First-principles data

Within r²SCAN, a Zn atom (bonded to 4 O; 3.82 Å from the defect) at interstitial H (charge +1; as a hydroxyl; nearest metals Zn at 2.6 Å, Zn at 2.6 Å, In at 2.8 Å, In at 2.9 Å and Ga at 3.2 Å) in amorphous InGaZnO4 of low density (5.24 g/cm³) (remark: such values missed their lab check; a learned potential made the glass) is found to have a ⁶⁷Zn quadrupolar coupling constant C_Q of -25.6 MHz and an asymmetry parameter of the nuclear quadrupole interaction of 0.74.